{"compound": "4H-silicon carbide", "system": "defect pair of a vacancy on the silicon sublattice and an oxygen dopant on a carbon site (V_Si–O_C), 4H polytype, charge -1, spin 1/2, on the hexagonal site of C and the quasi-cubic site of Si, about C1 symmetry, nucleus: Si with 4 C at 1.84 to 1.90 Å, 1.84 Å from the atom with the most spin", "method": "PBEsol on HSE06 geometries", "local spin population from Voronoi analysis [electrons]": 0.017}
{"compound": "AlN(10-10), with one NH2 on each top Al and one H on each top N", "system": "band of the Mo-O stretch of O bonded to Mo (mixed with the twist of NH2 bonded to Al and Mo; bend of NH bonded to three Al; the lower in wavenumber of 2 such; one mode per cell) at the reacting site after the step N-H* + MoO2Cl2 → N-MoO2Cl* + HCl, 0.9 nm² cell", "method": "rev-vdW-DF2", "remark": "the product may have lower forms", "mean internuclear distance r of the bonds taking part in the stretch [Å]": 1.743}
{"compound": "gaseous La(iPrCp)3", "method": "PBE0-D3(BJ)", "magnitude of the dipole moment [D]": 1.25, "HOMO level [eV]": -5.75, "calculated frontier orbital energy gap [eV]": 4.95, "E_ZPVE [kJ/mol]": 1322.6, "molar entropy under standard conditions of pressure, 298 K [J/(mol K)]": 730, "ω of the strongest IR band (harmonic) [cm⁻¹]": 779}
{"compound": "gas-phase dissociation In(OMe)⁻ → In + OCH3⁻", "method": "ωB97M-V//ωB97X-D3(BJ)", "remark": "not checked against measurements; more diffuse functions might bind the anion more", "fragmentation energy at 0 K [eV]": 2.00}